DFT results

* CsCl-type RhBe: GGA-PBEsol (remark: not checked against measurements) product ρλ of resistivity and mean free path (constant mean free path) 5.23 ×10⁻¹⁶ Ω m²
* gas-phase reaction Al(hfac)3 → Al(hfac)2 + hfac, hfac: hexafluoroacetylacetonato: a collision-limit estimate on ωB97M-V//PBE0-D3(BJ) (remark: not checked against measurements; the program warned about an electronic state) log10 of an upper bound on the high-pressure rate constant in s⁻¹ (200 °C) -29.3, log10 of an upper bound on the high-pressure rate constant in s⁻¹ (300 °C) -20.4, log10 of an upper bound on the high-pressure rate constant in s⁻¹ (400 °C) -14.1
* V_O point defect at the 180° DW on (100) in o-ZrO₂ (Pca2_1), tetragonal order retained and polar layers in registry across the DW, defect charge +2, site (0.25, 0.75, 0.25) of the nonpolar reference cell, O site coordination 3, 1 defect/51 Å² of DW, DW propagation by intra-tetrahedral O displacement: r2SCAN+rVV10 (remark: not checked against measurements; the defect changes its form as the wall passes; a layer can be half reversed, so the wall's places are only nominal; the wall slides freely from some places; the fixed cell favours places midway through a step; depends on the cell's width; uncorrected for its images' field, which can attract the wall) highest overall climb for the wall to pass the defect (easier direction) 0.774 eV, highest overall climb for the wall to pass the defect (harder direction) 0.782 eV
* intermetallic AuAl (P2₁/m), aluminum vacancy defect (Vac_Al), angle between the a and c axes of 92°: r²SCAN (remark: this method missed its lab check on diffusion in compounds) effective formation energy (stoichiometric crystal at 300 °C) 0.79 eV